DFT results

crystal	method	remark	activation energy from the adsorbed reactant [eV]
the reaction Sc(CH3C(CH2)CH3)Br2* → ScBr2* + CH3C(CH2)CH3* on Al/Sc-terminated Al3Sc(111)	r2SCAN+rVV10//rev-vdW-DF2	the same calculation in rev-vdW-DF2 missed its lab check	0.86